First-principles data

Compound, Space group, Case, Functional, Formation energy [eV per atom], experiment
PtSbTe, P213, -, DFT-PBEsol, -0.42, -
tin diselenide, I-42d, -, r²SCAN+rVV10, -0.38, SnSe2 (P-3m1): formation enthalpy = -125 kJ/mol (298 K)
CaAs2O6, P-31m, -, r²SCAN+rVV10, -2.00, -
AgCuHgSiSe4, I-4, -, r²SCAN+rVV10, -0.32, -
YZrPd6, P4/mmm, -, DFT-r2SCAN, -0.88, -
Ti42ON28, R-3, nonmagnetic calculation, DFT-r2SCAN, -1.66, -
Sr8CaCu7F32, Immm, -, r²SCAN+U, -3.21, -
Rh5GeSi2, P2/m, -, DFT-r2SCAN, -0.68, -